With RPBE on r²SCAN geometries, we obtain for the O primary knock-on atom (PKA) in aluminum oxide (corundum structure, PKA coordinated by 4 Al, 190-atom supercell, T = 0 K, recoil direction about 3° from [0001] and 49° from the direction to a bonded neighbor, impact parameter 0.3 Å with the O atom 4.3 Å ahead, single trajectory at a PKA energy of 35.7 eV) (remark: not checked against measurements) a stored energy of the relaxed damage of 10.92 eV. Calculations on the gas-phase reaction HN(CH3)2 + cyclo[OSiH2OSiH2] → CH3N(CH3)SiH2OSiH2OH (second reactant: a molecular model of a siloxane ring of two Si; surface modeled: silica) with ωB97M-V//ωB97X-D3(BJ) (remark: not checked against measurements) yield a ΔrH(298 K) of -88.8 kJ mol⁻¹, a reaction Gibbs free energy (T = 100 °C, p = 1 bar) of -40.8 kJ mol⁻¹, a reaction Gibbs free energy (T = 200 °C, p = 1 bar) of -26.9 kJ mol⁻¹, a reaction Gibbs free energy (T = 300 °C, p = 1 bar) of -13.1 kJ mol⁻¹ and a reaction Gibbs free energy (T = 400 °C, p = 1 bar) of 0.7 kJ mol⁻¹. With transition-state theory on rev-vdW-DF2//r²SCAN+rVV10, we obtain for the reaction SiMe3(NMe2) → C5H14NSi* + H* (by C-H scission; SiMe3(NMe2) = (dimethylamino)trimethylsilane) on bare ruthenium(0001) (in-plane cell area 1.01 nm², pressure of the gas 10 Pa) (remark: this method missed its lab check on sticking probabilities; assumes that the H is carried off) a log₁₀ of the net reaction rate per surface site (s⁻¹) at 150 °C, side reactions ignored of 4.4, a log₁₀ of the net reaction rate per surface site (s⁻¹) at 250 °C, side reactions ignored of 4.3, a log₁₀ of the net reaction rate per surface site (s⁻¹) at 350 °C, side reactions ignored of 4.1 and a log₁₀ of the net reaction rate per surface site (s⁻¹) at 450 °C, side reactions ignored of 3.4. With scalar-relativistic PBE0, we obtain for the chromium–osmium neutral-atom pair in isolation (vs. Ecm, classical scattering on the repulsive part of V(r), lowest state found) (remark: not checked against measurements) a σMT(E = 100 eV) of 3.90 Å², a σMT(E = 300 eV) of 2.61 Å², a σMT(E = 1000 eV) of 1.53 Å² and a σMT(E = 3000 eV) of 0.843 Å². Calculations on the gas-phase addition MoOCl3 + HCl → Mo(OH)Cl4 with transition-state theory with Eckart tunneling on r²SCAN-D4//ωB97X-D3(BJ) (remark: not checked against measurements; may be far slower at low pressure) yield a decadic logarithm of the reaction rate constant in cm³ per molecule per second at 100 °C in the high-pressure limit of -18.2, a decadic logarithm of the reaction rate constant in cm³ per molecule per second at 200 °C in the high-pressure limit of -17.4, a decadic logarithm of the reaction rate constant in cm³ per molecule per second at 300 °C in the high-pressure limit of -16.7 and a decadic logarithm of the reaction rate constant in cm³ per molecule per second at 400 °C in the high-pressure limit of -16.3. With r²SCAN+rVV10, we obtain for HfCl4 on a fluorinated rutile GeO2(110) slab with 5.6 terminal and 5.6 bridging F per square nanometre (adsorbed without dissociation, 0.93/nm²) a q_ads (Bader, net) of 0.06 e and a vacuum-level change caused by the adsorbate of 0.65 eV. Calculations on an O atom (neighbours Zn at 1.92 Å (which has 3 O), Zn at 1.94 Å (4 O), In at 2.08 Å (5 O); 2.77 Å from the defect) at interstitial H (charge -1; as H on metal; nearest metals Zn at 1.8 Å, In at 1.9 Å, In at 2.8 Å, Ga at 2.8 Å and In at 3.1 Å) in low-density a-InGaZnO4 (ρ = 5.24 g/cm³) with LAK ΔSCF on r²SCAN geometries (remark: not checked against measurements; a learned potential made the glass; usually not the lowest form at this charge; without the cell's charged background, about 0.2 eV higher per unit of positive charge) yield an O 1s core-level shift (CLS) from the mean O binding energy in the pristine film of -0.76 eV. Calculations on Hf-site Au in monoclinic hafnia (space group No. 14) (spin-1/2 center with charge -2 and roughly C1 symmetry) with DD-PBE0 on HSE06 geometries yield a total spin population on the Au atoms of 0.55 electrons, a total spin population on the Hf atoms of 0.02 electrons and a total spin population on the O atoms of 0.43 electrons. Calculations on gadolinium-doped Hf0.5Zr0.5O2 in the polar Pca2_1 phase, Gd on 6.25% of cation sites with compensating V_O on 1.56% of O sites ((001)-oriented film at -1% epitaxial strain, biaxial, one Hf15Zr15Gd2O63 special quasirandom structure, uniform switching through the t-phase) with HSE06 on r²SCAN+rVV10 geometries (remark: not checked against measurements) yield a ferroelectric switching energy barrier of 45.0 meV per formula unit. With r2SCAN meta-GGA, we obtain for an O atom (neighbours Ga at 1.83 Å (which has 4 O), Ga at 1.83 Å (3 O), Zn at 2.06 Å (5 O); 3.17 Å from the defect) at an O vacancy (charge +1; the missing O was bonded to 3 Ga; nearest metals Ga at 1.9 Å, Ga at 2.1 Å, Ga at 2.4 Å, Ga at 2.8 Å and Zn at 3.1 Å) in a-GaZnO (Ga:Zn = 2:1) (remark: not checked against measurements; a learned potential made the glass; this form is never the stable one in HSE06) an oxygen-17 isotropic hyperfine coupling (HFC) of -40.7 MHz, a principal value of A(¹⁷O) with the smallest magnitude of -30.7 MHz, a principal ¹⁷O HFCC (middle in magnitude) of -31.0 MHz and a largest-magnitude principal value of the ¹⁷O hyperfine tensor of -60.4 MHz. With HSE06 ΔSCF on r²SCAN geometries, we obtain for a vacancy of O next to a vacancy of O in HfSiO4 (space group I41/amd) (charge 0, atom: Hf with 6 O at 2.10 to 2.30 Å, 2.2 Å from the defect) (remark: such values missed their lab check, which had only other elements; the frozen core may make Hf's shifts 10 to 20% too large) a Hf 4f core-electron binding energy shift (ΔCEBE) relative to the pristine lattice of -1.18 eV. Calculations on the band of the O-H stretch of OH bonded to Hf and Zr (one mode per cell) at the reacting site after the step O-H* + HfCl4 → O-HfCl3* + HCl on hydroxylated (-111) face of monoclinic-phase ZrO2 with bridge-bonded OH at an areal density of 4.5 nm⁻² (computational cell 1.3 nm² in area) with rev-vdW-DF2 (remark: such values missed their lab check in r2SCAN+rVV10; the product may have lower forms) yield a harmonic normal-mode frequency of 3663 cm^-1. Calculations on a periodically ordered alloy containing 1 Pb_Si per 16 Si lattice sites in silicon (space group No. 227) (neutral Si15Pb supercell, space group F-43m, uniaxial tension along [111], all other stress components relaxed) with HSE06 on r²SCAN geometries (remark: on a coarse k-mesh that may miss the band edges) yield a bandgap between the highest occupied and lowest unoccupied states at the maximum of the r2SCAN stress–strain curve (zero if the guest species contributes free carriers) of 0.07 eV. Calculations on a Ga atom (bonded to 4 O; 3.46 Å from the defect) at an O vacancy (charge 0; the missing O was bonded to 2 In and 1 Ga; nearest metals In at 1.5 Å, In at 1.8 Å, Ga at 1.9 Å, Ga at 3.5 Å and In at 3.6 Å) in a-InGaO (In:Ga = 2:1) with r2SCAN meta-GGA (remark: not checked against measurements; a learned potential made the glass; with the core hole its sign may differ) yield an initial-state Ga 1s binding energy relative to the average for gallium in the defect-free film of -0.18 eV and an initial-state gallium 1s core-electron binding energy minus that of the same atom without the defect of -0.02 eV. Calculations on interstitial N neighboring H in an interstitial position in wurtzite aluminum nitride (space group No. 186) (charge 0, C1 symmetry, local vibrational mode: the highest of 4, mainly a stretch of N-H) with r2SCAN meta-GGA yield a H→D isotope shift of the defect's harmonic vibrational frequency of -890.8 cm^-1, a H/D wavenumber ratio in the harmonic approximation on deuteration of the defect of 1.371 and a ν_harm(¹⁵N) − ν_harm(¹⁴N) for isotopic substitution of the defect N of -6.8 cm^-1. Calculations on the (201) nickel monosilicide surface (space group No. 62) (outer planes as cut: Si/Si/Ni/Si at depths of 0.0/0.3/0.6/0.8 Å, axes: 5.2 × 3.4 × 5.6 Å) with r²SCAN+rVV10//rev-vdW-DF2 (remark: not checked against measurements) yield a γ_surf (at mid-range chemical potentials) of 2.43 J/m^2.